Computed values

Au (space group R-3m); PBEsol (remark: doubtful); energy relative to the fcc structure: 0.16 meV/atom
hcp Pb, initial structure: hcp; r²SCAN (remark: doubtful); energy relative to the fcc structure: 9.36 meV/atom
Sr (space group Im-3m); RPA@r²SCAN; energy relative to the fcc structure: 15.70 meV/atom
Pt (space group No. 139); HSE06 (remark: doubtful: it includes the strain energy of another functional's geometry); energy relative to the fcc structure: -20.64 meV/atom